Within r2SCAN+D3(BJ), a two-dimensional (2D) nanosheet of monoclinic Ta2 Te3 (P2_1/m, No. 11) (2 layers) is found to have a work function φ of 4.4 eV.